| crystal | system | functional | remark | energy of the molecule beside the bond before it reacts (relative to the free gas and the empty glass) [eV] |
|---|---|---|---|---|
| PSG with a 1:8 P:Si atomic ratio (modeled as Si$_{32}$P$_{4}$O$_{74}$) | reaction P=O + H2 → P(H)-OH of one molecule with one P=O bond, for one 1.46 Å P=O bond chosen for a low-energy transition state, attacked P bonded to 4 O, double-bonded O to 1 P | rev-vdW-DF2 on r²SCAN+rVV10 geometries | not checked against measurements; the glass is a bond-switching model | -0.02 |
| amorphous-phase HfSiO$_{4}$ | reaction Hf-O + H2S → Hf-SH + H-O of one molecule with one Hf-O bond, for one reaction site picked to give a low-energy transition state, where O joining 1 Si and 1 Hf at 164° is displaced from Hf bonded to 6 O, breaking a 2 Å bond | r²SCAN+rVV10 | not checked against measurements; a learned potential made the glass; other bonds change too; the search is unsure in glasses with a metal | -1.07 |
| amorphous-phase GeS$_{2}$ | reaction Ge-S + HCl → Ge-Cl + H-S of one molecule with one Ge-S bond, one representative site, d(Ge–S) = 2.21 Å, ∠Ge–S–Ge = 98°, attacked Ge bound to 4 S, leaving S to 2 Ge | r²SCAN+rVV10 | not checked against measurements; a learned potential made the glass | 0.22 |
| OSG network (SiCOH) of composition Si$_{30}$C$_{10}$O$_{55}$H$_{30}$ with a third as many CH3 groups as silicon atoms | reaction Si-CH3 + HBr → Si-Br + CH4 of one molecule with one Si-CH3 bond, attack at the Si of one SiO3C1 unit, 1.84 Å bond picked for low final-state energy, leaving C attached to 3 H and 1 Si at 111°, 111° and 111° to this bond | r²SCAN on r²SCAN+rVV10 geometries | not checked against measurements; the glass is a bond-switching model | -0.22 |
| silicon-rich hydrogenated amorphous silicon nitride (SiN:H) with 13% H (modelled as Si52N56H16) | reaction Si-N + HBr → Si-Br + H-N of one molecule with one Si-N bond, at one 1.78 Å bond picked for a low transition state, with the attacked Si bonded to 3 N and 1 Si, and the leaving N to 3 Si at angles of 103° and 113° to the bond | PBE0-D3(BJ) on r²SCAN+rVV10 geometries | not checked against measurements; the glass is a bond-switching model | -0.50 |
| amorphous-phase As$_{2}$Se$_{3}$ | reaction Se-Se + HF → Se-F + H-Se of one molecule with one Se-Se bond, d(Se–Se) = 2.37 Å for a single typical bond, attacked Se: 1 Se, 1 As, leaving Se: 1 Se, 1 As, 90° to the bond | r²SCAN on r²SCAN+rVV10 geometries | not checked against measurements; a learned potential made the glass | -0.18 |
| organosilica glass (SiCOH) with equimolar CH3 and Si (model composition Si$_{22}$C$_{22}$O$_{33}$H$_{66}$) | reaction Si-O + CH3OH → Si-OCH3 + H-O of one molecule with one Si-O bond, scission of a representative 1.62 Å bond, with 3 O and 1 C around the attacked silicon and 2 Si subtending 132° at the leaving oxygen | PBE0-D3(BJ) on r²SCAN+rVV10 geometries | not checked against measurements; the glass is a bond-switching model | -0.49 |
| borosilicate glass with four B to 15 Si (modelled as Si30B8O72) | reaction Si-O + HCl → Si-Cl + H-O of one molecule with one Si-O bond, at one 1.63 Å bond picked for a low product, with the attacked Si bonded to 4 O, and the leaving O to 1 B and 1 Si at an angle of 137° to the bond | r²SCAN+rVV10 | not checked against measurements; the glass is a bond-switching model | 0.61 |
| amorphous GeSe2 | reaction Ge-Se + HCl → Ge-Cl + H-Se of one molecule with one Ge-Se bond, at one 2.36 Å bond picked as typical, with the attacked Ge bonded to 4 Se, and the leaving Se to 2 Ge at an angle of 102° to the bond | r²SCAN on r²SCAN+rVV10 geometries | not checked against measurements; a learned potential made the glass | 0.71 |
| amorphous-phase Ga$_{2}$O$_{3}$ | reaction Ga-O + H2S → Ga-SH + H-O of one molecule with one Ga-O bond, one bond chosen for a low-lying TS, d(Ga–O) = 1.91 Å, ∠Ga–O–Ga = 120° and 121° from this bond, 5 O on the attacked Ga, 3 Ga on the leaving O | r²SCAN+rVV10 | not checked against measurements; a learned potential made the glass; the search is unsure in glasses with a metal | -0.07 |
| amorphous LaAlO3 | reaction Al-O + H2 → Al-H + H-O of one molecule with one Al-O bond, at one 1.78 Å bond picked for a low transition state, with the attacked Al bonded to 4 O, and the leaving O to 3 Al and 1 La at angles of 91°, 92° and 175° to the bond | r²SCAN+rVV10 | not checked against measurements; a learned potential made the glass; the search is unsure in glasses with a metal | -0.02 |
| B- and P-doped silica glass with B:P:Si = 3:2:14 (simulated as Si$_{28}$B$_{6}$P$_{4}$O$_{75}$) | reaction Si-O + H2S → Si-SH + H-O of one molecule with one Si-O bond, one bond selected for low product energy, r = 1.6 Å, CN(attacked Si) = 4 O, CN(leaving O) = 1 B + 1 Si, angle at the leaving atom 140° | r²SCAN on r²SCAN+rVV10 geometries | not checked against measurements; the glass is a bond-switching model | -0.06 |